Computed values

Calculations on a free-standing (011) film of 3 cation layers cut from antipolar orthorhombic (Pbca) ZrO2 (indexed on a 10.1 × 5.3 × 5.1 Å cell, bare) with r²SCAN+rVV10 (remark: not checked against measurements; the film left that phase as it relaxed, and what it became depends on the search) yield an eff. coordination no., cation layer 2 from the surface, avg. of both faces of 5.7.